DFT results

TiMo3As8 (Pm, no. 6) by DFT (PBEsol) → density of states within about 0.4 eV of the Fermi level 0.420 states/eV per atom
PuGe3 (Pm-3m) by hybrid DFT (HSE06) (remark: not the ground state) → net moment 1.28 μB/atom
WPt2Co (Cmcm), at 2 GPa by hybrid DFT (HSE06) → density of states within about 0.2 eV of the Fermi level 0.409 states/eV per atom, spin polarisation near the Fermi level -5.59 %, largest spin moment on one atom 2.288 μB
MoW6Al (R-3m, no. 166) by hybrid DFT (HSE06) → bulk modulus 293 GPa
LiNi5 (P-62m, no. 189) by LAK (remark: doubtful: it includes the strain energy of another functional's geometry) → energy of formation 0.09 eV/atom
Sc5Hf3As8 (R-3m, no. 166) by AM05 (remark: doubtful: it includes the strain energy of another functional's geometry) → energy of formation -1.30 eV/atom
LiHfRhSn (F-43m) by DFT (r2SCAN) → bulk modulus 140 GPa
Ta5Cr2 (R-3m, no. 166) by PET-OMat-S (machine-learned potential) → volume 16.4 Å³/atom
PtAlIn (P4/nmm, no. 129), +1.5% [100] uniaxial strain by SCAN → density of states within about 0.2 eV of the Fermi level 0.380 states/eV per atom
CdCr2VO6 (R3, no. 146), +2% [11-20] uniaxial strain by DFT (r2SCAN) → net moment 0.70 μB/atom
Bi2GeN2O2 (P-3m1, no. 164) by DFT (r2SCAN) → onset of strong absorption (10 per μm) 2.389 eV, reflectance at 589 nm 28.39 %, refractive index at 589 nm 3.266, extinction coefficient at 589 nm 0.211, refractive index at 193 nm 1.706, extinction coefficient at 193 nm 1.682
MgHgPb2As4 (I-4, no. 82), +0.5% (001) biaxial strain by DFT (r2SCAN) → strain normal to the (001) plane -0.616 %
Na3LiGa4C4 (P-6m2) by MS2 → volume 15.1 Å³/atom
Al5N3PAs (Imm2), +0.5% biaxial strain in the (010) plane by hybrid DFT (HSE06) → calculated smallest direct gap 0.911 eV
beta-antimony tetroxide by hybrid DFT (HSE06) → calculated band gap 3.39 eV; vs experiment: SbO2 (phase not stated): optical gap 2.95 eV (UV spectroscopy)
AgSnBi (Fddd) by DFT (PBEsol) → energy of formation 0.02 eV/atom
TaPt6Sn (P4/mmm, no. 123), -3% (001) biaxial strain by OFR2 → volume 15.5 Å³/atom
MgAc2O4 (I4/mmm, no. 139) by DFT (PBEsol) → elastic constant C33 252.6 GPa, elastic constant C44 77.33 GPa, Poisson's ratio (Hill average) 0.264, longitudinal speed of sound in a polycrystal 5.276 km/s, transverse speed of sound in a polycrystal 2.989 km/s, elastic Debye temperature 406.9 K
Mg2Zn3S2Se3 (Imm2, no. 44), -1% (010) biaxial strain by hybrid DFT (HSE06) → calculated smallest direct gap 2.978 eV, hole mass (harmonic mean over directions) 0.542 m_e, energy relative to the unstrained cell 1.596 meV/atom, mean in-plane stress, positive in tension -1.116 GPa
FeIr6Cu (P4/mmm, no. 123), -3.6% [110] uniaxial strain by DFT (PBEsol) → calculated band gap 0.00 eV
Sc5Pb4 (C2/m, no. 12) by DFT (PBEsol) → density of states within about 0.2 eV of the Fermi level 0.769 states/eV per atom, shear modulus (Hill average) 34.04 GPa, Young's modulus (Hill average) 87.53 GPa, Poisson's ratio (Hill average) 0.286, longitudinal speed of sound in a polycrystal 3.705 km/s, transverse speed of sound in a polycrystal 2.029 km/s
Zn3STe2 (Imm2) by DFT (PBEsol) → volume 24.8 Å³/atom
Al4N2AsSb (P3m1, no. 156), pressurized to 5 GPa by DFT (PBEsol) → density of states within about 0.2 eV of the Fermi level 0.267 states/eV per atom
SrYMg4Ir2 (Amm2, no. 38) by DFT (PBEsol) → volume 22.0 Å³/atom